DFT results

When CrCoIr2 (P4/mmm) is calculated with DFT (r2SCAN) (remark: doubtful: the cell and its end members may not have kept one structure), the energy of mixing from CrIr3 and CrCo3 in the Pm-3m structure is -69.70 meV/atom.